Calculated properties

## (0001)-oriented hexagonal LaH3O3 surface (P6_3/m), 7.6 Å film
PET-OMat-S (machine-learned potential) results
E_surf: 0.5 J m-2